a-InGaZnO4 obtained at a quenching rate of 3 K ps⁻¹, hydroxyl's O at interstitial H (charge -1; with two electrons trapped on metals) / r2SCAN (remark: such values missed their lab check; a learned potential made the glass; some sites may ionize in a larger cell; some sites aren't minima in HSE06; most sites include a lasting rearrangement of the glass; most sites are probably less stable than at charge +1) / mean absolute ¹⁷O NQCC (C_Q) for the 4 sites with a first coordination shell of 1 In and 1 Zn: 5.87 MHz
non-crystalline In–Ga–Zn oxide with [In]:[Ga]:[Zn] = 3:1:1, O atom (of those within 4 Å) whose 1s level changes most at an O vacancy holding one H (charge +1) / LAK on r²SCAN geometries (remark: such values missed their lab check; a learned potential made the glass; some sites include a lasting rearrangement of the glass) / site-averaged magnitude of C_Q for ¹⁷O (24 sites): 3.09 MHz / smallest absolute ¹⁷O NQCC (C_Q) of 24 oxygen sites: 1.15 MHz / highest absolute value of C_Q(¹⁷O) across 24 sites: 5.03 MHz / ¹⁷O C_Q magnitude std. dev. (1σ, 24 sites): 1.17 MHz / mean absolute ¹⁷O NQCC (C_Q) for the 5 sites with a first coordination shell of 2 In and 2 Zn: 2.92 MHz / ¹⁷O NQCC magnitude abs(C_Q), averaged over the 3 sites where it is bonded to 3 In: 4.03 MHz